Simulation summary

crystal, symmetry, case, functional, remark, magnetization M [μB/atom], expt.
Ga2ZnV, -, "thin (100)-oriented layer, thickness: approx. 9 Å", r2SCAN, -, 0.5, -
NiPdCo2, P-6m2, -, r2SCAN, -, 1.2, -
V4MgS8, F-43m, -, HSE06, -, 0.5, -
Cu4Pt2Co, Immm, "(100)-oriented surface, 6.7 Å thick", r2SCAN, -, 0.3, -
CaFeNiAs2, I-4m2, "(100) surface, 6.0 Å film", HSE06, not the ground state, 0.7, -
ZnPt2Rh, I4/mmm, "(100)-oriented surface, 5.8 Å thick", WC, -, 0.0, -
Fe2CsSe3, Cmcm, -, PBEsol, -, 0.1, -
MnAl2, Fddd, "(010) surface, 3.9 Å film", PBEsol+SOC, -, 0.9, -
MnNi4Si2Ge4, I-42m, -, r²SCAN+rVV10, -, 0.4, -
manganese diantimonide (MnSb2), Pa-3, "(111)-oriented surface, 3.7 Å thick", HSE06, -, 1.0, -
Al5Co, P-3m1, "(10-10)-oriented surface, 12.1 Å thick", PBEsol+SOC, -, 0.1, -
GaRuMnTa, F-43m, -, LDA, -, 0.2, -
ScFe6Ge6, P6/mmm, "(10-11) surface, 7.5 Å film", PBEsol, not the ground state, 0.7, -
Ga2Mn2Se5, P-3m1, "isolated sheet, N = 2 layers", MS0, not the ground state, 1.1, -
AlCuCo, P2_1/m, "(100)-oriented surface, 7.7 Å thick", LDA, -, 0.4, -
Co4RuZr5, P4/mmm, -, PBEsol, -, 0.0, -
Ni5Mn, Cmmm, "(010)-oriented surface, 20.9 Å thick", PBEsol, -, 1.0, -
CuGdOSe, P4/nmm, "(100)-oriented surface, 7.8 Å thick", HSE06, -, 1.8, -
CmAs, Fm-3m, "(001)-oriented surface, 8.7 Å thick", HISS, -, 3.5, -
NiMnS4, C2/m, "isolated sheet, 1 layer thick", PBEsol+SOC, -, 0.5, -
SrMn2C2, I4/mmm, "(100) surface, 3.5 Å film", optB88-vdW, -, 0.5, -
EuMoO4, I41/a, "(001) surface, 11.5 Å film", PBEsol, -, 1.2, -
Rh2SrO6, P-31m, -, r2SCAN, -, 0.4, -
WFeO4Cl, P4/nmm, -, PBEsol+U, not the ground state, 0.7, -
Cr5Al, Cmmm, -, PBEsol, doubtful, 0.4, -
CuGd3O6, P-1, "(110)-oriented surface, 11.8 Å thick", HSE06, -, 2.1, -
Ca2FeReO6, P21/c, -, LDA, doubtful, 0.3, "saturation moment per atom = 0.22 μB (double perovskite, 4.2 K, at 5 T)"
Co6WTa, Pmm2, -, r2SCAN, -, 0.7, -
Co3Fe2, R-3m, "(0001)-oriented surface, 12.1 Å thick", LDA, -, 2.0, -
CuAgCo, C2/m, "(110)-oriented surface, 10.1 Å thick", vdW-DF2, -, 0.5, -
AlCoIrHf, F-43m, -, r2SCAN, -, 0.2, -
RuKO3, P2_1/c, "(010)-oriented surface, 8.2 Å thick", PBEsol, doubtful: two programs disagree under PBEsol, 0.2, -